At the LAK on r2SCAN geometries level, a Zn atom (bonded to 5 O; to 4 O without the defect; 2.60 Å from the defect) at interstitial H (charge -1; as a hydroxyl; nearest metals Zn at 2.6 Å, Zn at 2.6 Å, In at 2.7 Å, Ga at 2.8 Å and Ga at 3.1 Å) in a-InGaZnO4 at a low density of 4.75 g/cm³ (remark: such values missed their lab check; a learned potential made the glass; metals trap two of the electrons, and in HSE06 such forms are almost never as stable as charge +1) shows a ⁶⁷Zn NQCC (C_Q) of 22.1 MHz.